DFT results

Ti5Rh (P4/mmm), (001) surface / r2SCAN (remark: on the first side of (001), next to Ti) / energy barrier for CH4 dissociation from the molecularly adsorbed state (r²SCAN): 0.66 eV / dissociative adsorption barrier of gas-phase CH4 (r2SCAN): 0.54 eV / r2SCAN energy of CH4 fragments coadsorbed on neighboring sites: -0.85 eV / energy of the CH4 dissociation transition state with the r2SCAN functional: 0.54 eV
ZrCs2As2 (Ibam) / r2SCAN / volume per atom: 40.7 Å^3/atom
In2Ca2O5 (Ima2) / r2SCAN / total magnetic moment per atom: 0.00 μB/atom
triclinic bismuth niobate, interstitial silver / the study of a defect (r2SCAN, against HSE06's band edges) / energy of formation of the defect with the Fermi energy at the gap centre, in the growth limit that favours it: 2.17 eV / midgap interstitial formation energy E_form relative to the elemental phase: 2.17 eV
CuMg2GaSe4 (I-42m) / r2SCAN / density: 4.30 g/cc / E_hull (compound itself excluded from the hull): 30 meV/atom / E_coh: 3.53 eV per atom
Au7Rh (Fm-3m) / r2SCAN+rVV10 / rigidity modulus: 20 GPa / modulus of elasticity in tension: 59 GPa
Mo3N2 (C2/m), neutral nitrogen monovacancy / r2SCAN / net moment change per monovacancy (ΔM_vac): 0.00 μB
GaFe2LaCa2O8 (Pmc21) / HSE06 / calculated electronic band gap: 3.61 eV
olivine InLiGeO4, (001) surface plane / r2SCAN / surface energy σ: 1.12 J/m^2
YSc3Ni4 (R-3m) / r2SCAN, from the Fermi surface / average plasma frequency: 4.65 eV
CoHfGe2 (P4/nmm) / r2SCAN / volume per atom: 15.8 Å^3/atom
double perovskite OsZnBa2O6 / r2SCAN / rigidity modulus: 62 GPa / modulus of elasticity in tension: 162 GPa
MgSO3 (magnesium sulfite) (R-3), (11-20) surface plane / r2SCAN / surface energy σ: 0.38 J/m^2
CuNiTh (Pmma), neutral nickel monovacancy / r2SCAN / net moment change per monovacancy (ΔM_vac): 0.00 μB
IrLaO4 (P21/c), (100) surface plane, slab: large / r2SCAN / hydrogen adsorption energy calculated with the r²SCAN functional: -1.296 eV
AlPO4 (aluminum phosphate) (Pnma) / r2SCAN+U / enthalpy of formation: -2.89 eV per atom [experiment: AlPO4 (hexagonal, P3121): formation enthalpy -1734 kJ/mol (298.15 K)]